Calculated properties

aluminium (Fm-3m), decohesion at a (111) layer of selenium atoms substituting for aluminum, 3.63 Se per nm² or 1 per 4 primitive cells of the plane, neutral cell, cut between atomic planes 2.30 Å apart, with Se in the crystal before cleaving / r²SCAN (remark: estimated from the stress that remains) / length increase ΔL perpendicular to the sheet 0.35 angstrom
germanium (Fd-3m), decohesion at a (111) layer of phosphorus atoms substituting for germanium, 1.79 P per nm² or 1 per 4 primitive cells of the plane, neutral cell, cut between atomic planes 2.46 Å apart, with P in the crystal before cleaving / r²SCAN (remark: estimated from the stress that remains) / length increase ΔL perpendicular to the sheet 0.02 angstrom
Cu (Fm-3m), cleavage through a sheet of Al on Cu sites in the (111) plane, 4.52 Al per nm² or 1 per 4 primitive cells of the plane, neutral cell, cut between atomic planes 2.06 Å apart, with Al in the crystal before cleaving / r²SCAN (remark: estimated from the stress that remains) / length increase ΔL perpendicular to the sheet 0.04 angstrom